Calculated properties

| Compound | Space group | Functional | Result |
|---|---|---|---|
| DyFe2Si2 | I4/mmm | r²SCAN | interband ε2 (3 eV) 12; interband ε2 (5 eV) 7.8 |
| La4Ag | I4/mmm, tetragonal | r²SCAN | electrons per atom (filled shells, La 5d) 2.3; band centre from the Fermi level (filled shells, La 5d) -1.00 eV; electrons per atom (filled shells, La 4f) 0.1; band centre from the Fermi level (filled shells, La 4f) -0.72 eV; electrons per atom (filled shells, Ag 4d) 9.7; band centre from the Fermi level (filled shells, Ag 4d) -4.99 eV |
| La3O3S | R-3, rhombohedral | r²SCAN | electron density of states mass 1.3 m_e; effective density of conduction states at 300 K 3.7e+19 per cm³; distance to the next conduction band 0.04 eV; hole mass 4.1 m_e; hole density of states mass 9.5 m_e; effective density of valence states at 300 K 7.3e+20 per cm³ |
| Y4Ir2InGe4 | C2/m | r²SCAN | states at the Fermi level 0.51 per eV per atom |